Computed values

crystal, symmetry, case, theory, result
B2 MnNi, "Pm-3m, No. 221", +4.5% strain applied along the [111] axis, AM05, lowest zone-centre optic mode frequency (negative when imaginary) 219.8 cm^-1
PbSi5Sn2, "Cm, No. 8", -, HSE, computed band-gap energy 0.40 eV
GeSi5Sn2, "Pm, No. 6", -, PET-OMAD-S (machine-learned potential), polycrystalline P-wave velocity 5.357 km s⁻¹; aggregate shear-wave velocity VS 2.979 km s⁻¹; θD from the mean sound velocity 344.2 K
BGa3Ti2, "Imm2, No. 44", -, GGA-PBEsol, mean atomic volume 13.8 Å³/atom